First-principles data

According to r2SCAN, BaZn₄O₅ in No. 140 has a calculated electronic band gap of 1.5 eV.
At the r2SCAN level, Cs4TeS in P4/mmm shows a calculated electronic band gap of 2.1 eV.
At the r2SCAN level, Mg4Ni2GeO8 in I4/mmm shows a calculated electronic band gap of 2.7 eV.
At the HSE06+D3 level, Bi₂SiS₅ in No. 14 shows a calculated electronic band gap of 2.6 eV.
According to r2SCAN, Mg₃Mn₂N₄ in No. 12 has a calculated electronic band gap of 0.0 eV.
According to r²SCAN+rVV10, Na12Mg2W3O17 in P-1 has a calculated electronic band gap of 3.2 eV.
According to r2SCAN, Fe₉BeAl₁₇ in No. 107 has a calculated electronic band gap of 0.0 eV.
At the HSE06 level, AlF₃ in No. 214 shows a calculated electronic band gap of 10.3 eV. Measurements on AlF3 (R-3c) find a band gap of 11.0 eV (approximate value).